compound, system, method, remark, result
"a 3-atom Rh cluster on bare TiN(111), ending in Ti", "lowest form found, unreacted with the surface", RPBE, the same calculation in r2SCAN+rVV10 missed its lab check; the program warned about an electronic state; the slab's magnetism may be an artefact, binding energy per atom relative to isolated adatoms (positive = bound) 0.08 eV; energy cost of splitting off one atom as an isolated adatom 0.18 eV
Sn_2 cluster adsorbed on Cu(100), "lowest form found, unreacted with the surface", RPBE, the same calculation in r2SCAN+rVV10 missed its lab check, binding energy per atom relative to isolated adatoms (positive = bound) 0.07 eV; energy cost of splitting off one atom as an isolated adatom 0.13 eV; energy released per atom on forming the adsorbed cluster from free gas-phase atoms (positive if exothermic) 3.23 eV
2-atom Ir cluster on a free-standing MoS2 monolayer with 1/16 of the top-layer S atoms removed, "lowest form found, unreacted with the surface", PBEsol, the same calculation in r2SCAN+rVV10 missed its lab check; each separated part has a vacancy of its own, binding energy per atom relative to isolated adatoms (positive = bound) -0.19 eV; energy cost of splitting off one atom as an isolated adatom -0.38 eV
a 2-atom Pd cluster on Ru(0001), "lowest form found, unreacted with the surface", RPBE, the same calculation in r2SCAN+rVV10 missed its lab check, binding energy per atom relative to isolated adatoms (positive = bound) 0.07 eV; energy cost of splitting off one atom as an isolated adatom 0.14 eV; energy released per atom on forming the adsorbed cluster from free gas-phase atoms (positive if exothermic) 3.14 eV
cluster of 2 Pt atoms on the 2×1-reconstructed Si(100) surface with one H adsorbed on each dimer atom, "lowest form found, including any reaction with the surface", HSE06+D3(BJ)//r²SCAN+rVV10, "the same calculation in r2SCAN+rVV10 missed its lab check; it reacts with the surface, and a lower structure may well be missing", binding energy per atom relative to isolated adatoms (positive = bound) 0.30 eV; energy released per atom on forming the adsorbed cluster from free gas-phase atoms (positive if exothermic) 4.99 eV
Ni_3 on clean α-Al2O3(0001), "lowest form found, unreacted with the surface", rev-vdW-DF2, the same calculation in r2SCAN+rVV10 missed its lab check; the flat form isn't level, binding energy per atom relative to isolated adatoms (positive = bound) 1.17 eV; energy cost of splitting off one atom as an isolated adatom 1.55 eV; ΔE per atom relative to bulk metal 1.94 eV
2-atom In cluster on α-cristobalite SiO2(101) at 4.9 F nm⁻², "lowest form found, unreacted with the surface", HSE06+D3(BJ)//r²SCAN+rVV10, the same calculation in r2SCAN+rVV10 missed its lab check, binding energy per atom relative to isolated adatoms (positive = bound) 0.55 eV; energy cost of splitting off one atom as an isolated adatom 1.10 eV; energy released per atom on forming the adsorbed cluster from free gas-phase atoms (positive if exothermic) 0.96 eV
graphene with an adsorbed Au_3 cluster, "lowest form found, unreacted with the surface", PBEsol, the same calculation in r2SCAN+rVV10 missed its lab check, binding energy per atom relative to isolated adatoms (positive = bound) 1.33 eV; energy cost of splitting off one atom as an isolated adatom 1.31 eV; ΔE per atom relative to bulk metal 2.00 eV; energy released per atom on forming the adsorbed cluster from free gas-phase atoms (positive if exothermic) 1.74 eV
adsorbed cobalt cluster of 6 atoms on clean ZrN(100), "lowest form found, unreacted with the surface", r²SCAN+rVV10, this method missed its lab check, binding energy per atom relative to isolated adatoms (positive = bound) 0.87 eV; energy cost of splitting off one atom as an isolated adatom 1.02 eV; energy released per atom on forming the adsorbed cluster from free gas-phase atoms (positive if exothermic) 3.82 eV; fragmentation energy into adsorbed clusters of 4 and 2 atoms 1.80 eV; fragmentation energy into adsorbed clusters of 3 and 3 atoms 2.38 eV
5-atom W nanocluster on adsorbate-free beta-Si3N4(0001), "lowest form found, unreacted with the surface", rev-vdW-DF2, "the same calculation in r2SCAN+rVV10 missed its lab check; the surface is metastable, as it has a lower form; the flat form isn't level", binding energy per atom relative to isolated adatoms (positive = bound) 0.04 eV; energy cost of splitting off one atom as an isolated adatom -0.29 eV; ΔE per atom relative to bulk metal 1.63 eV; energy released per atom on forming the adsorbed cluster from free gas-phase atoms (positive if exothermic) 7.10 eV
homoepitaxial W cluster of 4 atoms on W(110), "lowest form found, unreacted with the surface", RPBE, the same calculation in r2SCAN+rVV10 missed its lab check, binding energy per atom relative to isolated adatoms (positive = bound) 0.36 eV; energy cost of splitting off one atom as an isolated adatom 0.83 eV; ΔE per atom relative to bulk metal 0.87 eV; energy released per atom on forming the adsorbed cluster from free gas-phase atoms (positive if exothermic) 6.79 eV; fragmentation energy into adsorbed clusters of 2 and 2 atoms 1.02 eV
adsorbed iridium cluster of 4 atoms on clean MgO(100), "lowest form found, unreacted with the surface", r²SCAN+rVV10, this method missed its lab check, binding energy per atom relative to isolated adatoms (positive = bound) 2.26 eV; energy cost of splitting off one atom as an isolated adatom 3.13 eV; ΔE per atom relative to bulk metal 3.24 eV; energy released per atom on forming the adsorbed cluster from free gas-phase atoms (positive if exothermic) 4.34 eV; fragmentation energy into adsorbed clusters of 2 and 2 atoms 4.06 eV
"a 4-atom Ti cluster on bare θ-TaN(0001), ending in Ta", "lowest form found, unreacted with the surface", r²SCAN+rVV10, this method missed its lab check; the program warned about an electronic state; the slab's magnetism may be an artefact, binding energy per atom relative to isolated adatoms (positive = bound) -0.14 eV; energy cost of splitting off one atom as an isolated adatom -0.28 eV; ΔE per atom relative to bulk metal -0.22 eV; energy released per atom on forming the adsorbed cluster from free gas-phase atoms (positive if exothermic) 5.09 eV; fragmentation energy into adsorbed clusters of 2 and 2 atoms 0.56 eV
a 2-atom Rh cluster on Ag(111), "lowest form found, unreacted with the surface", PBEsol, the same calculation in r2SCAN+rVV10 missed its lab check, binding energy per atom relative to isolated adatoms (positive = bound) 0.72 eV; energy cost of splitting off one atom as an isolated adatom 1.43 eV; ΔE per atom relative to bulk metal 2.56 eV; energy released per atom on forming the adsorbed cluster from free gas-phase atoms (positive if exothermic) 4.12 eV
Mo_6 cluster adsorbed on Rh(111), "lowest form found, unreacted with the surface", RPBE, the same calculation in r2SCAN+rVV10 missed its lab check, binding energy per atom relative to isolated adatoms (positive = bound) 0.39 eV; energy cost of splitting off one atom as an isolated adatom 0.47 eV; ΔE per atom relative to bulk metal 0.93 eV; energy released per atom on forming the adsorbed cluster from free gas-phase atoms (positive if exothermic) 4.72 eV; fragmentation energy into adsorbed clusters of 3 and 3 atoms 0.48 eV
4-atom Mo cluster on a single sheet of h-BN, "lowest form found, unreacted with the surface", PBEsol, the same calculation in r2SCAN+rVV10 missed its lab check, binding energy per atom relative to isolated adatoms (positive = bound) 3.35 eV; energy cost of splitting off one atom as an isolated adatom 4.74 eV; ΔE per atom relative to bulk metal 3.62 eV; energy released per atom on forming the adsorbed cluster from free gas-phase atoms (positive if exothermic) 3.50 eV; fragmentation energy into adsorbed clusters of 2 and 2 atoms 4.08 eV
supported Ni_4 cluster on bare m-HfO2(-111), "lowest form found, unreacted with the surface", r²SCAN+rVV10, this method missed its lab check; rests on an intact structure that is metastable against reacting with the surface, binding energy per atom relative to isolated adatoms (positive = bound) 1.01 eV; energy cost of splitting off one atom as an isolated adatom 1.38 eV
a 6-atom Mn cluster on bare GaN(10-10), "lowest form found, unreacted with the surface", r²SCAN+rVV10, "this method missed its lab check; a larger cell may hold a lower, longer shape; the flat form isn't level", binding energy per atom relative to isolated adatoms (positive = bound) 0.37 eV; energy cost of splitting off one atom as an isolated adatom 0.18 eV; energy released per atom on forming the adsorbed cluster from free gas-phase atoms (positive if exothermic) 2.88 eV; fragmentation energy into adsorbed clusters of 4 and 2 atoms 1.07 eV; fragmentation energy into adsorbed clusters of 3 and 3 atoms 1.67 eV
a 3-atom Ir cluster on Ta(110), "lowest form found, unreacted with the surface", r²SCAN+rVV10, this method missed its lab check, binding energy per atom relative to isolated adatoms (positive = bound) -0.16 eV; energy cost of splitting off one atom as an isolated adatom -0.12 eV; ΔE per atom relative to bulk metal -0.69 eV; energy released per atom on forming the adsorbed cluster from free gas-phase atoms (positive if exothermic) 8.27 eV
Nb_6/ML-WSe2 (ML = monolayer), "lowest form found, unreacted with the surface", HSE06+D3(BJ)//r²SCAN+rVV10, the same calculation in r2SCAN+rVV10 missed its lab check, binding energy per atom relative to isolated adatoms (positive = bound) 2.40 eV; energy released per atom on forming the adsorbed cluster from free gas-phase atoms (positive if exothermic) 4.34 eV; fragmentation energy into adsorbed clusters of 4 and 2 atoms 4.88 eV
"a 3-atom W cluster on Si0.5Ge0.5(100)-(2×1), with one H on each dimer atom", "lowest form found, including any reaction with the surface", r²SCAN+rVV10, "this method missed its lab check; an atom lies within the surface; it reacts with the surface, and a lower structure may well be missing", binding energy per atom relative to isolated adatoms (positive = bound) 1.65 eV; ΔE per atom relative to bulk metal 2.58 eV; energy released per atom on forming the adsorbed cluster from free gas-phase atoms (positive if exothermic) 5.78 eV